Simulation summary

Q: What does GGA-PBEsol give for BaEuIr2Ge6 (Amm2)?
A: The lowest zone-centre optic mode frequency (negative when imaginary) is 70.17 cm^-1.

Q: What does r²SCAN give for ordered AlAs0.25Sb0.75 (Amm2, orthorhombic)?
A: The lowest zone-centre optic mode frequency (negative when imaginary) is 55.59 cm^-1, the κ_l,avg (300 K) is 42.01 W m⁻¹ K⁻¹ and the Tr(κ_L)/3 at 300 K with zero isotopic mass variance is 43.38 W m⁻¹ K⁻¹.

Task: estimate the GGA-PBEsol result for gallium niobate (I-4, tetragonal).
Answer: lowest zone-centre optic mode frequency (negative when imaginary) 29.50 cm^-1, orientationally averaged electronic relative permittivity ε_r,∞ 2.462, static refractive index n(0) averaged over directions 1.569 and extraordinary minus ordinary refractive index 0.000

Task: estimate the GGA-PBEsol result for Ra2LaOsO6 (Fm-3m) (remark: not the ground state).
Answer: lowest zone-centre optic mode frequency (negative when imaginary) 39.58 cm^-1

Task: estimate the r²SCAN result for Tl2HSBr (P21/m) (+2% uniaxial strain along [100]).
Answer: lowest zone-centre optic mode frequency (negative when imaginary) 22.84 cm^-1, orientationally averaged electronic relative permittivity ε_r,∞ 5.566 and static refractive index n(0) averaged over directions 2.359

Task: estimate the GGA-PBEsol result for Ba4SbICl4 (Cm, monoclinic).
Answer: lowest zone-centre optic mode frequency (negative when imaginary) 38.36 cm^-1, orientationally averaged electronic relative permittivity ε_r,∞ 4.368 and static refractive index n(0) averaged over directions 2.090

Task: estimate the r²SCAN result for CaMnRhP2 (I-4m2, tetragonal).
Answer: lowest zone-centre optic mode frequency (negative when imaginary) 172.8 cm^-1

Q: What does GGA-PBEsol give for Ba2Pt3 (R-3m, rhombohedral)?
A: The lowest zone-centre optic mode frequency (negative when imaginary) is 44.20 cm^-1.

Task: estimate the r²SCAN result for Sc3NiCu2 (Cmmm).
Answer: lowest zone-centre optic mode frequency (negative when imaginary) 47.64 cm^-1

Task: estimate the PET-OMat-S (machine-learned potential) result for Ta2CrTiMn2 (C2/m) (on the lattice of Ta2CrMn2Co).
Answer: lowest zone-centre optic mode frequency (negative when imaginary) 156.6 cm^-1

Task: estimate the PET-OMat-S (machine-learned potential) result for Ta3VW2C3 (P3m1, trigonal).
Answer: lowest zone-centre optic mode frequency (negative when imaginary) 47.98 cm^-1

Task: estimate the HSE result for Rb3K3TeS2Se3 (R3).
Answer: lowest zone-centre optic mode frequency (negative when imaginary) 41.77 cm^-1

Task: estimate the DFT-LDA result for Nb3Mo5 (Im-3m, cubic).
Answer: lowest zone-centre optic mode frequency (negative when imaginary) 161.0 cm^-1

Q: What does GGA-PBEsol give for BaMnGe (P4/nmm, tetragonal) (external pressure of 3 GPa)?
A: The lowest zone-centre optic mode frequency (negative when imaginary) is 73.11 cm^-1.

Q: What does PET-OMat-S (machine-learned potential) give for MnPt5 (Cmmm, orthorhombic)?
A: The lowest zone-centre optic mode frequency (negative when imaginary) is 88.66 cm^-1.

Task: estimate the PET-OMat-S (machine-learned potential) result for Zr2FeIn (P4/mmm, tetragonal).
Answer: lowest zone-centre optic mode frequency (negative when imaginary) 91.46 cm^-1

Task: estimate the PET-OMAD-S (machine-learned potential) result for TaRh2Zn (I4/mmm, tetragonal).
Answer: lowest zone-centre optic mode frequency (negative when imaginary) 132.0 cm^-1

Task: estimate the r²SCAN result for ordered AlP0.6As0.4 (Imm2, orthorhombic) (external pressure of 2 GPa).
Answer: lowest zone-centre optic mode frequency (negative when imaginary) 85.13 cm^-1, κ_l,avg (300 K) 47.50 W m⁻¹ K⁻¹ and Tr(κ_L)/3 at 300 K with zero isotopic mass variance 47.50 W m⁻¹ K⁻¹

Q: What does PET-OMat-S (machine-learned potential) give for Cd4ZnSeTe4 (R3m, rhombohedral)?
A: The lowest zone-centre optic mode frequency (negative when imaginary) is 21.39 cm^-1, the κ_l,avg (300 K) is 3.843 W m⁻¹ K⁻¹, the κ_L (⊥ c, 300 K) is 3.977 W m⁻¹ K⁻¹, the phonon thermal conductivity along the c-axis at 300 K is 3.575 W m⁻¹ K⁻¹ and the Tr(κ_L)/3 at 300 K with zero isotopic mass variance is 3.897 W m⁻¹ K⁻¹.

Task: estimate the HISS result for ScMgAl (Imma).
Answer: lowest zone-centre optic mode frequency (negative when imaginary) 122.3 cm^-1

Task: estimate the SevenNet-l3i5 (machine-learned potential) result for AlPTe3Se (P1).
Answer: lowest zone-centre optic mode frequency (negative when imaginary) 31.63 cm^-1

Task: estimate the GGA-PBEsol result for RbZnAlBr6 (P312, trigonal).
Answer: lowest zone-centre optic mode frequency (negative when imaginary) 47.05 cm^-1, orientationally averaged electronic relative permittivity ε_r,∞ 3.280, static refractive index n(0) averaged over directions 1.811 and extraordinary minus ordinary refractive index -0.191

Q: What does rVV10 give for gold(I) chloride (Cmme, orthorhombic)?
A: The lowest zone-centre optic mode frequency (negative when imaginary) is 55.50 cm^-1.

Q: What does HSEsol give for Na2CuNbS4 (I-42m, tetragonal)?
A: The lowest zone-centre optic mode frequency (negative when imaginary) is 62.95 cm^-1.